DFT results

Compound, Space group, Case, Functional, Remark, Formation energy [eV]
monoclinic SnGe₃Se₃Te, "Pm, No. 6", "neutral vacant tellurium site, relative to the pure elements, supercell of 32 atoms", rVV10, -, 1.76
ferroelectric LiNbO₃, -, "neutral lithium self-interstitial, relative to the pure elements, supercell of 40 atoms", DFT-PBEsol, -, -0.68
trigonal HfSnSSe₃, "P3m1, No. 156", "neutral sulfur-on-hafnium antisite defect, relative to the pure elements, supercell of 24 atoms", DFT-PBE, doubtful: it includes the strain energy of another functional's geometry, 5.45
Si, Cmcm, "neutral Si vacancy (site 2 of 2), under +1% of biaxial strain in the (11-20) plane, 32-atom cell, from the pure elements", PW91, doubtful: it includes the strain energy of another functional's geometry, 3.03
triclinic In₃GaAs₄, "P1, No. 1", "neutral vacant indium site (site 3 of 3), relative to the pure elements, supercell of 32 atoms", SevenNet-0 (machine-learned potential), -, 1.76
orthorhombic Hf₃TaSi₈, "C222, No. 21", "neutral vacant silicon site (next to 4 Hf, 9 Si and 1 Ta), relative to the pure elements, supercell of 24 atoms", DFT-PBE, -, 2.18
trigonal Mo₂SeTe₃, "P3m1, No. 156", "neutral selenium-on-molybdenum antisite defect (next to 3 Se and 3 Te), relative to the pure elements, supercell of 24 atoms", SevenNet-0 (machine-learned potential), doubtful: it includes the strain energy of another functional's geometry, 3.05
trigonal Ge₃C, "P3m1, No. 156", "neutral vacant germanium site (site 6 of 6), 32-atom supercell, C-rich conditions", DFT-PBEsol, doubtful, 0.25